Simulation summary

[DFT-r2SCAN] Co68B17Nb15 metallic glass (remark: a learned potential made the glass): density = 8.495 g/cm3, mean coordination number = 12.1, mean bond distance = 2.494 angstrom, formation energy per atom = -0.00205 eV atom⁻¹
[r2SCAN with HSE06's shift] amorphous 42.5Ta2O5–50.7SiO2–6.7Nb2O5 (mol%) (remark: a learned potential made the glass): computed E_g (Tauc) = 4.66 eV, refractive index (633 nm) = 1.941
[r2SCAN+rVV10] amorphous 19In2O3–36.9ZnO–28.6SnO2–15.5ZrO2 (mol%) (remark: a learned potential made the glass): density = 6.325 g/cm3, Young modulus = 113 GPa, average cation coordination = 5.42, mean bond distance = 2.091 angstrom, formation energy per atom = -2.00 eV atom⁻¹
[r2SCAN with HSE06's shift] amorphous 66.7HfO2–33.3Lu2O3 (mol%) (remark: a learned potential made the glass): computed E_g (Tauc) = 5.40 eV, refractive index (633 nm) = 2.012
[r2SCAN+rVV10] amorphous 95Ta2O5–5Al2O3 (mol%) (remark: a learned potential made the glass): density = 7.286 g/cm3, Young modulus = 92.3 GPa, average cation coordination = 5.57, mean bond distance = 1.948 angstrom, formation energy per atom = -3.03 eV atom⁻¹
[r2SCAN with HSE06's shift] a-AlO0.766N0.49 (remark: a learned potential made the glass): computed E_g (Tauc) = 4.14 eV, refractive index (633 nm) = 1.833
[r2SCAN+rVV10] amorphous 37.5HfO2–37.5ZrO2–17.5Ta2O5–7.5Lu2O3 (mol%) (remark: a learned potential made the glass): density = 7.865 g/cm3, Young modulus = 129 GPa, average cation coordination = 6.35, mean bond distance = 2.101 angstrom, formation energy per atom = -3.50 eV atom⁻¹
[DFT-r2SCAN] amorphous 75TiO2–25La2O3 (mol%) (remark: a learned potential made the glass): static dielectric constant = 25.5
[r2SCAN with HSE06's shift] amorphous Si39As15Se46 (remark: a learned potential made the glass): refractive index (1550 nm) = 2.544
[r2SCAN+rVV10] amorphous Si50Ca32Y18 oxynitride with 47% N (remark: a learned potential made the glass): density = 3.345 g/cm3, Young modulus = 109 GPa, average cation coordination = 4.97, mean bond distance = 2.120 angstrom, formation energy per atom = -2.37 eV atom⁻¹
[r2SCAN with HSE06's shift] a-Ge37Sb24Se39 (remark: a learned potential made the glass): refractive index (1550 nm) = 4.432
[DFT-r2SCAN] amorphous Hf oxynitride with 40% N (remark: a learned potential made the glass): static dielectric constant = 25.5
[DFT-r2SCAN] Co64B20Zr11Nb5 metallic glass (remark: a learned potential made the glass): density = 8.050 g/cm3, mean coordination number = 11.9, mean bond distance = 2.511 angstrom, formation energy per atom = -0.0872 eV atom⁻¹
[r2SCAN+rVV10] amorphous 50.4Al2O3–49.6TiO2 (mol%) (remark: a learned potential made the glass): density = 3.448 g/cm3, Young modulus = 141 GPa, average cation coordination = 4.91, mean bond distance = 1.857 angstrom, formation energy per atom = -3.25 eV atom⁻¹
[a learned potential] amorphous 94.7SiO2–5.3La2O3 (mol%): density = 2.578 g/cm3, atomic number density ρ_0 = 65.07 atoms/nm³, mean coordination of the cations = 4.227
[r2SCAN+rVV10] amorphous 49.3In2O3–35.8SnO2–14.9GeO2 (mol%) (remark: a learned potential made the glass): density = 6.637 g/cm3, Young modulus = 111 GPa, average cation coordination = 5.64, mean bond distance = 2.109 angstrom, formation energy per atom = -1.79 eV atom⁻¹
[DFT-r2SCAN] amorphous 50.8Al2O3–43.8ZrO2–5.5Sc2O3 (mol%) (remark: a learned potential made the glass): static dielectric constant = 13.4
[DFT-r2SCAN] a-Zr72Ti18N10 (remark: a learned potential made the glass): density = 6.149 g/cm3, formation energy per atom = -0.250 eV atom⁻¹
[DFT-HSE06] amorphous Sb15Te85 (remark: a learned potential made the glass): computed E_g excluding tail states = 1.00 eV
[DFT-r2SCAN] amorphous Nb36Al34Hf30 oxide (remark: a learned potential made the glass): static dielectric constant = 15.4
[r2SCAN with HSE06's shift] amorphous 38ZrO2–35HfO2–27TiO2 (mol%) (remark: a learned potential made the glass): computed E_g (Tauc) = 4.40 eV, refractive index (633 nm) = 2.214
[DFT-r2SCAN] amorphous 54ZrO2–27HfO2–19TiO2 (mol%) (remark: a learned potential made the glass): static dielectric constant = 22.0
[r2SCAN with HSE06's shift] amorphous Hf89Al11 oxynitride with 7% N (remark: a learned potential made the glass): computed E_g (Tauc) = 4.58 eV, refractive index (633 nm) = 2.122
[r2SCAN with HSE06's shift] amorphous 81.5SiO2–5.4Al2O3–9.8TiO2–3.3B2O3 (mol%) (remark: a learned potential made the glass): computed E_g (Tauc) = 4.85 eV, refractive index (633 nm) = 1.535